orthorhombic O1 Pb1 (Ibam, orthorhombic) by r²SCAN+rVV10 => total magnetic moment per atom 0.00 μB/atom
monoclinic Li5 O5 Pa1 (C2/m, monoclinic) by r2SCAN => total magnetic moment per atom 0.00 μB/atom
orthorhombic Ge1 Li2 S4 Sn1 (Fmm2, orthorhombic) by r²SCAN+rVV10 => total magnetic moment per atom 0.00 μB/atom
monoclinic S2 Sb1 Tl1 (C2/c, monoclinic) by r²SCAN+rVV10 => volumetric mass density 5.97 g cm⁻³, energy relative to competing phases 21 meV per atom, cohesion energy 3.22 eV per atom; vs experimental value: S2 Sb1 Tl1 (weissbergite, P-1): density = 5.79 g/cm³